First-principles data

CGeLa2O7 (P-1)
functional: DFT-r2SCAN
rms displacement at 298 K (C, a): 0.084 Å
rms displacement at 298 K (C, b): 0.078 Å
rms displacement at 298 K (C, c): 0.085 Å
rms displacement at 298 K (O, a): 0.098 Å
rms displacement at 298 K (O, b): 0.099 Å
rms displacement at 298 K (O, c): 0.104 Å

As2CaMn2 (P-3m1)
functional: DFT-r2SCAN
rms displacement at 298 K (Ca, c): 0.094 Å
rms displacement at 298 K (Ca, perpendicular to c): 0.097 Å
rms displacement at 298 K (Mn, c): 0.089 Å
rms displacement at 298 K (Mn, perpendicular to c): 0.095 Å
rms displacement at 298 K (As, c): 0.084 Å
rms displacement at 298 K (As, perpendicular to c): 0.086 Å

CaF6FeMn (P42nm)
functional: r2SCAN+U
rms displacement at 298 K (Ca, c): 0.089 Å
rms displacement at 298 K (Ca, perpendicular to c): 0.106 Å
rms displacement at 298 K (Mn, c): 0.085 Å
rms displacement at 298 K (Mn, perpendicular to c): 0.100 Å
rms displacement at 298 K (Fe, c): 0.082 Å
rms displacement at 298 K (Fe, perpendicular to c): 0.093 Å

Y2NiRhO6 (P21/c)
functional: r2SCAN+U
rms displacement at 298 K (Rh, a): 0.056 Å
rms displacement at 298 K (Rh, b): 0.053 Å
rms displacement at 298 K (Rh, c): 0.056 Å
rms displacement at 298 K (O, a): 0.077 Å
rms displacement at 298 K (O, b): 0.075 Å
rms displacement at 298 K (O, c): 0.080 Å

CrFeO6Y2 (P21/c)
functional: r2SCAN+U
rms displacement at 298 K (Cr, a): 0.055 Å
rms displacement at 298 K (Cr, b): 0.054 Å
rms displacement at 298 K (Cr, c): 0.054 Å
rms displacement at 298 K (O, a): 0.073 Å
rms displacement at 298 K (O, b): 0.071 Å
rms displacement at 298 K (O, c): 0.074 Å

CuO4Se (P21/m)
functional: DFT-r2SCAN
rms displacement at 298 K (Cu, a): 0.082 Å
rms displacement at 298 K (Cu, b): 0.090 Å
rms displacement at 298 K (Cu, c): 0.104 Å
rms displacement at 298 K (Se, a): 0.071 Å
rms displacement at 298 K (Se, b): 0.086 Å
rms displacement at 298 K (Se, c): 0.081 Å

Ge2K2O7Zr (C2/c)
functional: DFT-r2SCAN
rms displacement at 298 K (Ge, a): 0.071 Å
rms displacement at 298 K (Ge, b): 0.069 Å
rms displacement at 298 K (Ge, c): 0.075 Å
rms displacement at 298 K (O, a): 0.111 Å
rms displacement at 298 K (O, b): 0.097 Å
rms displacement at 298 K (O, c): 0.108 Å

LaO4V (I41/a)
functional: DFT-r2SCAN
rms displacement at 298 K (La, c): 0.070 Å
rms displacement at 298 K (La, perpendicular to c): 0.079 Å
rms displacement at 298 K (V, c): 0.077 Å
rms displacement at 298 K (V, perpendicular to c): 0.066 Å
rms displacement at 298 K (O, c): 0.096 Å
rms displacement at 298 K (O, perpendicular to c): 0.096 Å

AsS4Y (P-1)
functional: r2SCAN+rVV10
rms displacement at 298 K (Y, a): 0.101 Å
rms displacement at 298 K (Y, b): 0.114 Å
rms displacement at 298 K (Y, c): 0.143 Å
rms displacement at 298 K (As, a): 0.102 Å
rms displacement at 298 K (As, b): 0.108 Å
rms displacement at 298 K (As, c): 0.133 Å

LiCaGaN2 (P21/c)
functional: DFT-r2SCAN
rms displacement at 298 K (Ga, a): 0.061 Å
rms displacement at 298 K (Ga, b): 0.063 Å
rms displacement at 298 K (Ga, c): 0.064 Å
rms displacement at 298 K (N, a): 0.070 Å
rms displacement at 298 K (N, b): 0.071 Å
rms displacement at 298 K (N, c): 0.070 Å

zircon-type O4SiTh
functional: DFT-r2SCAN
rms displacement at 298 K (Th, c): 0.053 Å
rms displacement at 298 K (Th, perpendicular to c): 0.063 Å
rms displacement at 298 K (Si, c): 0.052 Å
rms displacement at 298 K (Si, perpendicular to c): 0.067 Å
rms displacement at 298 K (O, c): 0.071 Å
rms displacement at 298 K (O, perpendicular to c): 0.089 Å

Ba4Fe2WMoO12 (C2)
functional: r2SCAN+U
rms displacement at 298 K (O, a): 0.088 Å
rms displacement at 298 K (O, b): 0.087 Å
rms displacement at 298 K (O, c): 0.087 Å